With HSE06+SOC, we obtain for mobile electrons in Bi2PdFeZr2 (#122) a thermopower at room temperature for a doping level of 1e+18 cm⁻³ of -520 μV K⁻¹, a thermopower at room temperature for a doping level of 1e+19 cm⁻³ of -325 μV K⁻¹, a thermopower at room temperature for a doping level of 1e+20 cm⁻³ of -149 μV K⁻¹ and a thermopower at room temperature for a doping level of 1e+21 cm⁻³ of -55 μV K⁻¹. Calculations on In2AgAsS2 (#119) with r²SCAN+rVV10 yield an average self-force constant of Ag of 46 N/m, an average self-force constant of In of 141 N/m, an average self-force constant of As of 171 N/m and an average self-force constant of S of 119 N/m. With r²SCAN+U, we obtain for CrBaP2O7 (#2) (T = 600 K) a median heat-carrier speed in the least thermally conductive direction of 1.6 km s⁻¹ and a median lifetime of heat-carrying phonons along the direction of lowest thermal conductivity of 3.4 ps. With DFT-r2SCAN, we obtain for ZnBa2TeO6 (#225) (T = 600 K) a lattice thermal conductivity (kL) of 2.3 W/(m K), an isotopically pure lattice thermal conductivity of 2.3 W/(m K), a polycrystalline lattice thermal conductivity (100 nm grain size) of 2.0 W/(m K), a lattice component of thermal diffusivity of 0.79 mm²/s, an isochoric heat capacity Cv of 2.90 MJ/(m³ K) and a heat-capacity-weighted relative anharmonic linewidth (% of phonon frequency) of 5.3.